According to PBEsol, AlB2-type CrB2 has a ρ of 5.499 g/cm3, a mean nearest-neighbour distance of 1.898 angstrom, a lattice parameter a of 2.987 angstrom, a unit-cell edge length c of 2.877 angstrom and an average distance from the Cr site to its 12 nearest neighbors of 2.246 angstrom. Experimentally, it has a density of 5.2 g/cm³ and a = 2.969 Å (hexagonal). At the PET-MAD-S 1.6+D3(BJ) (machine-learned potential) level, AuBiTe (C2/c) (+0.8% biaxial strain in the (001) plane) (remark: doubtful: it relaxed to a cell whose proportions differ from the given one's by over 8%) shows a total energy per atom referenced to zero strain of 0.878 meV/atom and an average in-plane stress (tensile positive) of 0.591 GPa. According to PBEsol, WMn2B4 (Immm, orthorhombic) has a cell volume per atom of 8.4 Å³/atom. At the HSE12s+SOC level, RuPd3Ir2Si3 (Cm, monoclinic) shows a calculated band-gap energy of 0.00 eV.